Calculated properties

Compound & Symmetry & Theory & Heat of formation [eV atom⁻¹] \\
\hline
CoFeO(PO$_{4}$) & Pnma & r2SCAN+U & -2.02 \\
CdNiCrO4 & Imma & r2SCAN+U & -1.61 \\